TaVCN (space group P4/mmm); PBEsol; formation energy per atom -0.87 eV/atom
MnFeCo3Ni3 (space group P-4m2); SCAN (remark: doubtful: it includes the strain energy of another functional's geometry); formation energy per atom -0.10 eV/atom
HgGaAl4Se8 (space group F-43m); r²SCAN (remark: doubtful: it includes the strain energy of another functional's geometry); formation energy per atom -0.77 eV/atom
LiLaBi2O7 (space group I-4m2); revPBE (remark: doubtful: it includes the strain energy of another functional's geometry); formation energy per atom -1.35 eV/atom
Li6Ti2VF18 (space group P-3); PBE+U; formation energy per atom -3.40 eV/atom
VSi2C2Sn (space group P3m1); PBE (remark: doubtful: it includes the strain energy of another functional's geometry); formation energy per atom 0.25 eV/atom
HfSnS2Se2 (space group P3m1); PBE (remark: doubtful: it includes the strain energy of another functional's geometry); formation energy per atom -0.89 eV/atom
WMoS2Se2 (space group P3m1); PBE+D3(BJ); formation energy per atom -0.79 eV/atom
Ag3In5Sn3Sb (space group Amm2); PBEsol; formation energy per atom 0.02 eV/atom
Au9InSnSb (space group P4mm); MACE-MPA-0 (machine-learned potential); formation energy per atom -0.03 eV/atom
Ba2SnTiO6 (space group Pmm2); PBE; formation energy per atom -2.63 eV/atom
Li2Sn5 (space group P4/mbm); AM05; formation energy per atom -0.23 eV/atom